First-principles data

compound, method, remark, reaction enthalpy at 298 K [kJ mol⁻¹]
gas-phase reaction Zr(tBu)4 → ZrH(tBu)3 + Me2C=CH2, r2SCAN-D4//PBE0-D3(BJ), not checked against measurements, 83.6